| Crystal | Symmetry | Case | Theory | Remark | Result |
|---|---|---|---|---|---|
| monoclinic HgAl2Se4 | C2, No. 5 | Sn_Al center (site 2 of 2), 10% Sn doping, +3% biaxial strain in the (110) plane | DFT-PBEsol | doubtful: the moment doesn't fit the electron count, so bands are partly filled on this k-mesh | net spin magnetization integrated over the cell 0.767 μ_B; maximum local spin moment 0.121 μ_B |
| trigonal ordered InSe0.5S0.5 | P-3m1, No. 164 | In_S⁰ center, 32-atom simulation cell, -1.5% equibiaxial strain parallel to (0001) | DFT (LDA) | doubtful | net spin magnetization integrated over the cell 0.000 μ_B; maximum local spin moment 0.000 μ_B |
| orthorhombic tridymite (SiO2) | C2221, No. 20 | Ga_Si center, 25% Ga doping | DFT-PBE | - | net spin magnetization integrated over the cell 1 μ_B; maximum local spin moment 0.273 μ_B |
| calcite LuBO3 | - | Si_B center, 1 of 6 replaced | DFT-PBE | - | net spin magnetization integrated over the cell 1 μ_B; maximum local spin moment 0.248 μ_B |
| monoclinic NaPSe2 | C2/m, No. 12 | P_Se⁰ center (4-fold site), supercell size: 32 atoms | RPBE | - | net spin magnetization integrated over the cell 1 μ_B; maximum local spin moment 0.128 μ_B |
| monoclinic AsPN2F4 | Cm, No. 8 | C_N center (site 1 of 2), 1 of 6 replaced | PBE+D3(BJ) | - | net spin magnetization integrated over the cell 1 μ_B; maximum local spin moment 0.381 μ_B |
| orthorhombic ordered Ge0.375Si0.625 | Amm2, No. 38 | Vac_Ge⁰ center (site 1 of 2), 32-atom simulation cell, +4.5% equibiaxial strain parallel to (001) | DFT-PBEsol | doubtful | net spin magnetization integrated over the cell 0.204 μ_B; maximum local spin moment 0.021 μ_B |
| tetragonal In2GaAlSb4 | P-4m2, No. 115 | Ti_Ga center, 1 of 4 replaced | DFT-PBEsol | - | net spin magnetization integrated over the cell 0.924 μ_B; maximum local spin moment 0.735 μ_B |
| trigonal Ti2Si3C5 | P3m1, No. 156 | Sc_Ti center (site 1 of 2), 1 of 6 replaced | DFT-PBE | doubtful | net spin magnetization integrated over the cell 0.440 μ_B; maximum local spin moment 0.045 μ_B |
| zinc-blende SiC | - | N_C center, 3.7% N doping | PBEsol+D3(BJ) | doubtful | net spin magnetization integrated over the cell 0.001 μ_B; maximum local spin moment 0.000 μ_B |
| rhombohedral MnSe | R-3m, No. 166 | Te_Se center, 1 of 14 replaced | DFT-PBEsol | doubtful | net spin magnetization integrated over the cell 0.000 μ_B |
| trigonal HfSnS3Se | P3m1, No. 156 | Vac_S⁰ center (site 2 of 3), supercell size: 24 atoms | r²SCAN+D3(BJ) | doubtful: the moment doesn't fit the electron count, so bands are partly filled on this k-mesh | net spin magnetization integrated over the cell 1.537 μ_B; maximum local spin moment 0.224 μ_B |
| AlGaB4N6 | Pm | Si substituting for B (site 1 of 4), 1 in 8 | DFT-PBEsol | doubtful | net spin magnetization integrated over the cell 0.440 μ_B; maximum local spin moment 0.032 μ_B |
| trigonal ordered Cd0.5Zn0.5S | P3m1, No. 156 | Vac_Zn⁰ center (site 2 of 2), supercell size: 32 atoms | PW91+U | doubtful: the moment doesn't fit the electron count, so bands are partly filled on this k-mesh | net spin magnetization integrated over the cell 1.561 μ_B; maximum local spin moment 0.192 μ_B |
| tetragonal Hf2ZrTiO8 | I-4, No. 82 | La_Zr center, 1 of 4 replaced | DFT-PBEsol | doubtful: the moment doesn't fit the electron count, so bands are partly filled on this k-mesh | net spin magnetization integrated over the cell 0.721 μ_B; maximum local spin moment 0.042 μ_B |
| YScIn2N4 | R-3m | C substituting for N (next to 3 In and 3 Sc), 1 in 16 | DFT-PBE | doubtful: the moment doesn't fit the electron count, so bands are partly filled on this k-mesh | net spin magnetization integrated over the cell 0.747 μ_B; maximum local spin moment 0.158 μ_B |
| demicheleite-(Cl) (BiSCl) | - | P_S center, 1 of 8 replaced | PBE+D3 | doubtful | net spin magnetization integrated over the cell 0.000 μ_B; maximum local spin moment 0.000 μ_B |
| O3-type NaCrO2 | - | S_O center, 1 of 14 replaced | SCAN | not the ground state | net spin magnetization integrated over the cell 21 μ_B; maximum local spin moment 2.863 μ_B |
| trigonal WMoSe2Te2 | P3m1, No. 156 | W_i⁰ center, 24-atom simulation cell, +2.25% equibiaxial strain parallel to (0001) | rev-vdW-DF2 | doubtful | net spin magnetization integrated over the cell 0.263 μ_B; maximum local spin moment 0.168 μ_B |
| trigonal MoSeS | P-3m1, No. 164 | Fe_Mo center (next to 6 S), 1 of 12 replaced | PBE+D3(BJ) | - | net spin magnetization integrated over the cell 2.002 μ_B; maximum local spin moment 1.262 μ_B |
| MnRh2O4 | Fd-3m | neutral Rh vacancy, 28-atom cell | DFT-r2SCAN | doubtful | net spin magnetization integrated over the cell 0.001 μ_B; maximum local spin moment 4.310 μ_B |
| O1-NiO2 | - | Co_Ni center, -0.5% (0001) epitaxial strain, dopant fraction 1/9 | LDA+U | doubtful: it relaxed to a cell whose proportions differ from the given one's by over 8% | net spin magnetization integrated over the cell 1 μ_B; maximum local spin moment 0.953 μ_B |
| orthorhombic ZrO2 | Ccce, No. 68 | La_Zr center, +1.5% (110) epitaxial strain, dopant fraction 1/8 | DFT-PBE | - | net spin magnetization integrated over the cell 1 μ_B; maximum local spin moment 0.089 μ_B |
| tetragonal ordered Ge0.5Si0.5S2 | I-4, No. 82 | As_S center, 1 of 20 replaced | DFT-PBEsol | - | net spin magnetization integrated over the cell 1 μ_B; maximum local spin moment 0.283 μ_B |
| trigonal TiSn2Se6 | P-3m1, No. 164 | In_Sn center, 12.5% In doping | DFT (LDA) | doubtful: the moment doesn't fit the electron count, so bands are partly filled on this k-mesh | net spin magnetization integrated over the cell 0.731 μ_B; maximum local spin moment 0.122 μ_B |
| orthorhombic ordered Ge0.5Si0.5O2 | Cmmm, No. 65 | Vac_Ge⁰ center, supercell size: 24 atoms | DFT-PBE | doubtful: the moment doesn't fit the electron count, so bands are partly filled on this k-mesh | net spin magnetization integrated over the cell 3.44 μ_B; maximum local spin moment 0.527 μ_B |
| rhombohedral ordered Ge1.5Si1.5N4 | R3, No. 146 | O_N center (next to 2 Ge and 1 Si), 1 of 16 replaced | WC | - | net spin magnetization integrated over the cell 0.926 μ_B; maximum local spin moment 0.190 μ_B |
| trigonal MgCd5S3Se3 | P3m1, No. 156 | Vac_Cd⁰ center (site 5 of 5), supercell size: 36 atoms | WC | doubtful: the moment doesn't fit the electron count, so bands are partly filled on this k-mesh | net spin magnetization integrated over the cell 1.442 μ_B; maximum local spin moment 0.174 μ_B |
| ZnTlGaO4 | R3m | Au substituting for Zn, 1 in 4 | DFT-PBEsol | doubtful | net spin magnetization integrated over the cell 0.406 μ_B; maximum local spin moment 0.169 μ_B |
| FeGa3 | P42/mnm | Mn substituting for Fe, 25% Mn | DFT-r2SCAN | doubtful | net spin magnetization integrated over the cell 1 μ_B; maximum local spin moment 1.716 μ_B |
| trigonal Cu2GaInO4 | P-3m1, No. 164 | Vac_Ga⁰ center, supercell size: 32 atoms | DFT (LDA) | - | net spin magnetization integrated over the cell 3 μ_B; maximum local spin moment 0.269 μ_B |
| thenardite (Na2SO4) | - | Cd_Na center, 1 of 8 replaced | DFT-r2SCAN | - | net spin magnetization integrated over the cell 0.999 μ_B; maximum local spin moment 0.387 μ_B |